DFT results

Q: What does MACE-MPA-0 (machine-learned potential) give for Sn2Si3C4Ge (space group R3m, No. 160) (remark: without LO-TO splitting)?
A: The highest phonon wavenumber at q = 0 (without LO–TO splitting) is 742 1/cm.

Task: estimate the MACE-MPA-0 (machine-learned potential) result for NiAgCu4 (space group Cm, No. 8) (remark: without LO-TO splitting).
Answer: highest phonon wavenumber at q = 0 (without LO–TO splitting) 226 1/cm

Task: estimate the DFT (PBEsol) result for GaAlSe3 (space group Cm, No. 8) (remark: without LO-TO splitting).
Answer: highest phonon wavenumber at q = 0 (without LO–TO splitting) 394 1/cm

Q: What does PBE+D3(BJ) give for WMoSSe3 (space group Pmn21, No. 31) (remark: without LO-TO splitting)?
A: The highest phonon wavenumber at q = 0 (without LO–TO splitting) is 399 1/cm.

Task: estimate the PET-OMat-S (machine-learned potential) result for GeSi2C2Sn (space group Imm2, No. 44) (remark: without LO-TO splitting).
Answer: highest phonon wavenumber at q = 0 (without LO–TO splitting) 844 1/cm

Task: estimate the MACE-MPA-0 (machine-learned potential) result for CoPtSi2 (space group Pmn21, No. 31) (remark: without LO-TO splitting).
Answer: highest phonon wavenumber at q = 0 (without LO–TO splitting) 422 1/cm

Q: What does DFT (PBEsol) give for TiMoN2 (space group P-6m2, No. 187) (remark: without LO-TO splitting)?
A: The highest phonon wavenumber at q = 0 (without LO–TO splitting) is 606 1/cm.

Q: What does PET-OMat-S (machine-learned potential) give for HFeSe2 (space group Pnnm, No. 58) (remark: without LO-TO splitting)?
A: The highest phonon wavenumber at q = 0 (without LO–TO splitting) is 970 1/cm.

Q: What does PET-OMat-S (machine-learned potential) give for ordered NiGe0.5Si0.5 (space group P21, No. 4) (remark: without LO-TO splitting)?
A: The highest phonon wavenumber at q = 0 (without LO–TO splitting) is 356 1/cm.

Task: estimate the PET-OMat-S (machine-learned potential) result for CoCuSi4 (space group R-3m, No. 166) (remark: without LO-TO splitting).
Answer: highest phonon wavenumber at q = 0 (without LO–TO splitting) 388 1/cm

Task: estimate the PET-OMat-S (machine-learned potential) result for PbSnSSe (space group R3m) (remark: without LO-TO splitting).
Answer: highest phonon wavenumber at q = 0 (without LO–TO splitting) 179 1/cm

Q: What does DFT (PBE) give for CoAuAs2S2 (space group P21, No. 4) (remark: without LO-TO splitting)?
A: The highest phonon wavenumber at q = 0 (without LO–TO splitting) is 303 1/cm.

Task: estimate the PBE+D3(BJ) result for TaReS4 (space group Pm, No. 6) (remark: without LO-TO splitting).
Answer: highest phonon wavenumber at q = 0 (without LO–TO splitting) 421 1/cm

Task: estimate the SevenNet-0 (machine-learned potential) result for CoNiB (space group Fmmm, No. 69) (remark: without LO-TO splitting).
Answer: highest phonon wavenumber at q = 0 (without LO–TO splitting) 501 1/cm

Q: What does PBE+D3(BJ) give for NbSeSBr2 (space group P-1, No. 2) (remark: without LO-TO splitting)?
A: The highest phonon wavenumber at q = 0 (without LO–TO splitting) is 468 1/cm.

Task: estimate the DFT (PBE) result for TaSiC2 (space group P63mc, No. 186) (remark: without LO-TO splitting).
Answer: highest phonon wavenumber at q = 0 (without LO–TO splitting) 714 1/cm

Task: estimate the DFT (PBE) result for ordered Sc0.5In0.5N (space group R-3m, No. 166) (remark: without LO-TO splitting).
Answer: highest phonon wavenumber at q = 0 (without LO–TO splitting) 565 1/cm

Task: estimate the DFT (PBE) result for Fe2Co2PtNi (space group P4/mmm, No. 123) (remark: without LO-TO splitting).
Answer: highest phonon wavenumber at q = 0 (without LO–TO splitting) 277 1/cm

Task: estimate the r2SCAN meta-GGA result for GaAlTeO6 (space group P-421m) (remark: without LO-TO splitting).
Answer: highest phonon wavenumber at q = 0 (without LO–TO splitting) 816 1/cm

Task: estimate the PET-OMat-S (machine-learned potential) result for Ta2NbP3 (space group P-62m) (remark: without LO-TO splitting).
Answer: highest phonon wavenumber at q = 0 (without LO–TO splitting) 382 1/cm

Q: What does MACE-MPA-0 (machine-learned potential) give for CoCu (space group P-3m1, No. 164) (remark: without LO-TO splitting)?
A: The highest phonon wavenumber at q = 0 (without LO–TO splitting) is 247 1/cm.

Q: What does MACE-MPA-0 (machine-learned potential) give for In2GaAl2As5 (space group R3m, No. 160) (remark: without LO-TO splitting)?
A: The highest phonon wavenumber at q = 0 (without LO–TO splitting) is 344 1/cm.

Task: estimate the DFT (PBE) result for Ba6SiGeI4 (space group Fdd2, No. 43) (remark: without LO-TO splitting).
Answer: highest phonon wavenumber at q = 0 (without LO–TO splitting) 212 1/cm

Task: estimate the SevenNet-0 (machine-learned potential) result for Ti5CN4 (space group Immm) (remark: without LO-TO splitting).
Answer: highest phonon wavenumber at q = 0 (without LO–TO splitting) 594 1/cm